Simulation summary

[r2SCAN+SOC] RhInBi (F-43m), (110) surface, 16.0 Å film: D(E) averaged from about 0.2 eV below to about 0.2 eV above E_F = 0.474 states/eV per atom
[DFT (PBEsol)] TaNbSi, slab cut parallel to the (110) plane, film thickness ca. 9 Å, Miller indices {112} referred to the underlying tetragonal lattice: D(E) averaged from about 0.2 eV below to about 0.2 eV above E_F = 0.758 states/eV per atom